{"compound": "amorphous InGaZnO4 (cooled at 270 K/ps)", "system": "In atom (neighbours O at 2.05, 2.09, 2.11, 2.13 and 2.16 Å; nearest metal Zn at 3.07 Å; 2.3 Å from the defect) at an O vacancy (charge +2; the missing O was bonded to 3 In and 1 Ga; nearest metals In at 2.2 Å, In at 2.3 Å, Ga at 2.3 Å, In at 2.7 Å and In at 3.4 Å)", "method": "LAK ΔSCF on r2SCAN geometries", "remark": "not checked against measurements; a learned potential made the glass; the structure isn't a minimum in HSE06; without the cell's charged background, about 0.2 eV higher per unit of positive charge", "ΔE_B(In 3d) with respect to the pristine-film In average [eV]": 0.19}